| Compound | Space group | Case | Method | Remark | Result |
|---|---|---|---|---|---|
| gas-phase ion-pair dissociation e⁻ + GeClBr₂ → GeBr₂⁺ + Cl⁻ + e⁻ | - | - | ωB97M-V//ωB97X-D3(BJ) | not checked against measurements | thermochemical threshold energy at 0 K 8.05 eV |
| amorphous In-Ga-Zn oxide (In:Ga:Zn = 2:1:1) | - | Zn atom (neighbours O at 1.87, 1.91, 1.99 and 2.15 Å; nearest metal Ga at 3.10 Å; 1.85 Å from the defect) at an O vacancy (charge +2; the missing O was bonded to 1 In, 1 Ga and 2 Zn; nearest metals Zn at 1.9 Å, Ga at 2.0 Å, In at 2.0 Å, Zn at 2.7 Å and Zn at 3.7 Å) | LAK ΔSCF on r²SCAN geometries | not checked against measurements; a learned potential made the glass; includes a lasting rearrangement of the glass; without the cell's charged background, about 0.2 eV higher per unit of positive charge | core-level Zn 2p binding-energy shift (relative to its element's mean in the defect-free film) 0.24 eV |
| substitutional Ti_Hf defect at the (100) 180° domain wall of Pca2_1 Hf₀.₅Zr₀.₅O₂ | - | with the tetragonal pattern reversed and the polar layers in register, cations ordered in planes that alternate along c, charge 0, defect at (0, 0, 0) of the non-polar parent's cell, one defect per 51 Å² of wall | PBEsol on r²SCAN+rVV10 geometries | not checked against measurements | size of its energy difference between the two domains 0.002 eV |
| SiCl₄ on non-hydrogen-terminated diamond(100)(2×1) with symmetric dimer rows | - | adsorbed without dissociation, 0.99/nm² | HSE06-D3//r²SCAN+rVV10 | the same calculation in r2SCAN+rVV10 missed its lab check; at best metastable, as a reacted form is lower in r2SCAN+rVV10 | adsorption energy (negative if bound) -0.46 eV |
| aqueous [Co(H3SiO4)(H2O)5]⁺ | - | octahedral, quartet, ligand bound by 1 O, protonated at O ×3; ligand, in any protonation state: silicate | ωB97M-V/SMD//B3LYP-D4 with no outer waters | - | intrinsic atomic orbital charge on Co 1.42 e; intrinsic atomic orbital charge on the H3SiO4 ligand -0.74 e; mean intrinsic atomic orbital charge per water ligand 0.06 e; intrinsic atomic orbital charge on the most positive H 0.434 e; spin population on Co 2.79 |
| ZrSi₂ | Cmcm | H bound to the Zr vacancy | PBEsol on rescaled r²SCAN geometries | not checked against measurements; it has a very soft mode at the vacancy, so its vibrations are rough | log10 of the vacancies per host atom needed to trap half of the H (100 °C) -6.6; log10 of the vacancies per host atom needed to trap half of the H (400 °C) -3.9; log10 of the vacancies per host atom needed to trap half of the H (800 °C) -2.6 |
| amorphous Al₂O₃ with 7.2 OH/nm² | - | reaction MoCl5 → MoCl4* + Cl* at a full inhibitor layer of aniline (bound by aniline + OH* → C6H6N* + H2O; 4.5 per nm²), surface cell area 1.11 nm², p = 10 Pa | transition-state theory on HSE06-D3(BJ)//r²SCAN+rVV10 | not checked against measurements; a structure isn't fully relaxed; from a constrained structure, not a true saddle; its electronic state is in doubt; one patch of a glass that a learned potential made; the final products' energy is unknown; the slab has a lower form; with estimated vibrations | log10 of the net rate per site in s⁻¹, ignoring competing reactions (250 °C) -28.6; log10 of the net rate per site in s⁻¹, ignoring competing reactions (400 °C) -22.8; log10 of the net rate per site in s⁻¹, ignoring competing reactions (550 °C) -19.0 |
| gaseous In(OEt)3 | - | name: triethoxoindium | ωB97M-V//ωB97X-D3(BJ) | - | In 5s share of the extra electron's orbital in the relaxed anion 35 %; In 5p share of the extra electron's orbital in the relaxed anion 31 %; O 2p share of the extra electron's orbital in the relaxed anion 22 %; share of the extra electron's orbital in the relaxed anion that lies outside the free atoms' occupied shells 4 %; root-mean-square radius of the extra electron's orbital in the relaxed anion 2.0 Å |
| (0001) face of 4H-SiC with every outermost silicon atom terminated by a single OH | - | etch step (*C)3Si(OH) + H2O(g) + H2O(g) → (*C)2Si(OH)2 + *CH + H2O(g) (H2O breaking the Si-C back bond, with a second H2O as the proton's relay), computational cell spanning 0.98 nm² in the surface plane | RPBE//r²SCAN+rVV10 | not checked against measurements; a better way to the gas may need less; on the hexagonally stacked one of this polytype's two terraces | desorption energy of the gaseous product 0.12 eV |
| cristobalite-like GeSe₂ | I4̄2d | Al_Ge center | r²SCAN+rVV10 | - | distance from the Al atom to its nearest neighbour, Se (charge 0) 2.36 Å; displacement of the Al atom from the lattice site (charge 0) 0.16 Å; distance from the Al atom to its nearest neighbour, Se (charge -1) 2.38 Å; displacement of the Al atom from the lattice site (charge -1) 0.00 Å |
| a-In–Ga–Zn–O with cation ratio In:Ga:Zn = 4:2:3 | - | O atom (bonded to 1 In and 3 Zn; 3.05 Å from the defect) at an O vacancy holding one H (charge -1; as H on metal; the missing O was bonded to 1 In, 1 Ga and 2 Zn; nearest metals Ga at 1.7 Å, Zn at 2.1 Å, In at 2.5 Å, Zn at 2.9 Å and Zn at 3.5 Å) | LAK on r²SCAN geometries | such values missed their lab check; a learned potential made the glass; it may ionize in a larger cell; metals trap two of the electrons, and in HSE06 such forms are almost never as stable as charge +1 | quadrupole coupling C_Q of ¹⁷O 1.81 MHz |
| non-crystalline Si₃N₄ with 4.3 surface NH₂ and 4.3 surface NH per square nanometer | - | reaction [CH3O3S]* + Mo(CO)6 → [CH3O3S]Mo(CO)5* + CO at a full inhibitor layer of methanesulfonic acid (bound by MeSO3H + NH2* → CH3SO3* + NH3; 3.4 per nm²), cell footprint 1.16 nm² | HSE06-D3(BJ)//r²SCAN+rVV10 | not checked against measurements; its edge-sharing tetrahedra may be unusually reactive; one patch of a glass that a learned potential made; the slab has a lower form | transition-state energy (relative to the separated reactants) 0.64 eV; activation barrier (from the adsorbed state) 1.35 eV; reaction energy (from the separated reactants to the adsorbed products) 0.41 eV; reaction energy (from the separated reactants to the separated products) 0.41 eV |